We ran PBE+D3(BJ) on In3Na2Pb2Sn (Pmmm, No. 47) (remark: doubtful: it includes the strain energy of another functional's geometry) and found that its formation energy referenced to the Pmmm phases of Na2In3Pb3 and Na2In3Sn3 is 2.075 meV/atom.